Calculated properties

Crystal, System, Method, Remark, Result
"fluorinated monoclinic HfO2(001), with 7.6 bridging F per nm²", "F atom (bonded to C; F-C 1.37 Å; one of 3 alike) of intact adsorbed hexafluoroacetylacetone (enol), coverage 0.95 per nm²", PBEsol ΔSCF on r2SCAN+rVV10 geometries, "its lab check passed, but had no case like this; one of several forms of this termination; the surface is metastable, as it has a lower form; at best metastable, as a reacted form is lower", "core-level F 1s binding energy (from the vacuum level of the adsorbate-free surface, calibrated to one measured line) 692.90 eV"
the reaction Ru(PhEt)(chd)* → Ru(chd)* + PhEt* on Ru(10-15) precovered with 5.9 CO per nm², "1.69 nm² cell, PhEt: ethylbenzene, chd: 1,3-cyclohexadiene", r2SCAN+rVV10//rev-vdW-DF2, the same calculation in rev-vdW-DF2 missed its lab check on clean surfaces' barriers; the clean surface's value is doubtful, "energy of the transition state less that on the clean surface, both relative to the gas 0.70 eV"
"indium gallium oxide (amorphous, 1 In per 2 Ga)", "O atom (bonded to 2 In and 1 Ga; 2.39 Å from the defect) at interstitial H (charge -1; as H on metal; nearest metals Ga at 1.8 Å, In at 2.0 Å, In at 2.7 Å, Ga at 3.2 Å and In at 3.4 Å)", LAK on r2SCAN geometries, such values missed their lab check; a learned potential made the glass; usually not the lowest form at this charge, quadrupole coupling C_Q of ¹⁷O 3.82 MHz
"silylated SiO₂ (α-cristobalite, (101) face) with 2.4 –OSi(CH₃)₃ and 2.4 residual OH per nm²", "F atom (in a molecule with no bond to the surface; bonded to Cl) of intact adsorbed ClF3, surface coverage 0.61 nm⁻²", HSE06 ΔSCF on r2SCAN+rVV10 geometries, "not checked against measurements; one of several forms of this termination; at best metastable, as a reacted form is lower; less sure, as electrons probably drifted into a level that the hole pulls down; a charge-transfer final state, so the main line may lie higher", "core-level F 1s binding-energy shift (relative to F bonded to Cl in gaseous ClF3, 1.61 Å from its heavy neighbour) -2.53 eV"